Computed values

## orthorhombic ordered Hg0.2Zn0.8S0.2Te0.8 in Imm2
Stillinger-Weber (force field) results
V/N: 27.5 Å³ per atom

## ZrMnP in Pnma, (010) surface, 7.2 Å film
DFT (PBEsol) results
nearest-neighbor distance averaged over all atoms: 2.426 angstrom
z_max − z_min of the slab's atomic positions: 5.467 angstrom
smallest interatomic separation: 2.328 angstrom

## orthorhombic CrFCl2 in Immm
rVV10 results
maximum site-projected spin moment: 2.445 μ_B

## monoclinic ordered SnS0.2Se0.8(110) surface in C2/m, 7.9 Å thick film
r2SCAN meta-GGA results
remark: doubtful: the cell, or its vacuum, may be too small for this result
γ_surf: 0.24 J/m^2

## monoclinic Ta3WB4 in Cm
r2SCAN meta-GGA results
D(E) averaged from about 0.4 eV below to about 0.4 eV above EF: 0.270 states/eV per atom
alloy formation enthalpy from the Cmcm parent compounds WB and TaB: -11.63 meV/atom

## majindeite (Mg2Mo3O8)
DFT-LDA results
remark: doubtful: it includes the strain energy of another functional's geometry
heat of formation: -2.59 eV per atom

## monoclinic TaMoSe3Te in Cm
MS-B86bl results
D(E) averaged from about 0.4 eV below to about 0.4 eV above EF: 0.354 states/eV per atom

## hexagonal ScZr3In3(0001) surface in P63/m, 12.2 Å thick film
r2SCAN meta-GGA results
γ_surf: 1.22 J/m^2

## tetragonal Hf4MoGe3(101) surface in I4/mcm, 11.7 Å thick film
r2SCAN meta-GGA results
D(E) averaged from about 0.2 eV below to about 0.2 eV above EF: 0.572 states/eV per atom

## PtAgO2 in P2/m, (001) surface, 14.0 Å film
DFT (PBEsol) results
E_vac − EF: 5.57 eV

## rhombohedral Si4C3Sn(11-20) surface in R3m, 8.3 Å thick film
r2SCAN meta-GGA results
nearest-neighbor distance averaged over all atoms: 1.938 angstrom
z_max − z_min of the slab's atomic positions: 8.055 angstrom
smallest interatomic separation: 1.761 angstrom

## tetragonal Mg3Y2(110) surface in P4/mmm, 10.5 Å thick film
r2SCAN meta-GGA results
E_vac − EF: 3.62 eV